B2 AlPt (#221) / LAK / density of states within about 0.2 eV of the Fermi level 0.309 states/eV per atom / mean Fermi velocity 10.84 10⁵ m/s
Ni₅Fe (#187) / LDA / density of states within about 0.2 eV of the Fermi level 1.525 states/eV per atom / spin polarisation near the Fermi level -59.97 % / largest spin moment on one atom 2.005 μB
In₂Ni₄Co₂BC (#139), on the lattice of Ir2Ni4In2BC / SOGGA11 / density of states within about 0.2 eV of the Fermi level 0.694 states/eV per atom / spin polarisation near the Fermi level -14.05 % / largest spin moment on one atom 0.874 μB
Cd₃BaTe₄ (#123) / r²SCAN+D4 / density of states within about 0.2 eV of the Fermi level 0.393 states/eV per atom
PtRuTi (#194) / r2SCAN / density of states within about 0.2 eV of the Fermi level 0.586 states/eV per atom / Drude plasma energy (mean over directions) 4.011 eV / Drude plasma energy (in the basal plane) 3.475 eV / Drude plasma energy (along c) 4.912 eV / resistivity times mean free path, ρλ (mean over directions) 13.47 10⁻¹⁶ Ω m² / resistivity times mean free path, ρλ (in the basal plane) 16.48 10⁻¹⁶ Ω m²
GaLi₃ (#225), -2.4% biaxial strain in the (110) plane / PBEsol / density of states within about 0.2 eV of the Fermi level 0.382 states/eV per atom / mean Fermi velocity 8.243 10⁵ m/s / energy relative to the unstrained cell 4.042 meV/atom / mean in-plane stress, positive in tension -1.863 GPa
TiRu7 (Fmm2) / TM / density of states within about 0.2 eV of the Fermi level 0.924 states/eV per atom
GaYSr (#139) / BEEF-vdW / density of states within about 0.2 eV of the Fermi level 0.438 states/eV per atom